Relaxed structures from a DFT study of the gas-phase protolysis TaCl2F3 + HCl → TaCl3F2 + HF

They can include metastable forms and fragments. Learned potentials proposed many of the starting structures.

The reactants' complex (3 Cl, 3 F, 1 H and 1 Ta atoms, singlet), relaxed in ωB97X-D3(BJ):
8
pbc="F F F"
Ta -0.522 0.222 -0.283
Cl -1.872 -1.06 1.089
Cl -2.016 1.289 -1.59
F -0.206 -1.29 -1.345
F -0.356 1.481 1.095
F 1.118 0.885 -0.935
Cl 1.435 -1.054 1.28
H 2.419 -0.473 0.688
